DFT results

| compound | space group | theory | remark | formation energy [eV per atom] |
|---|---|---|---|---|
| YSc2In2N5 | Amm2 | GGA-PBE | doubtful: it includes the strain energy of another functional's geometry | -0.91 |